Computed values

Mo(C₆H₆)₂(g) + 6 HCHO(g) → Mo(s) + 6 C₂H₂(g) + 6 CO(g) + 6 H₂(g)
functional: optB88-vdW//rev-vdW-DF2
remark: this method missed its lab check, putting depositions too far uphill
reaction energy (electronic): 14.64 eV
ΔG_rxn (200 °C, each gas at 1 bar): 5.23 eV
ΔG_rxn (300 °C, each gas at 1 bar): 3.59 eV
ΔG_rxn (400 °C, each gas at 1 bar): 1.94 eV